r²SCAN run on Cu [Fm-3m, no. 225], interstitial O paired with Ta substituting for Cu, cell with 108 lattice sites, defect–defect distance 1.91 Å, 4 bridging host atoms, O 5-fold coordinated to Cu finished: shortest O-Cu distance = 1.98 Å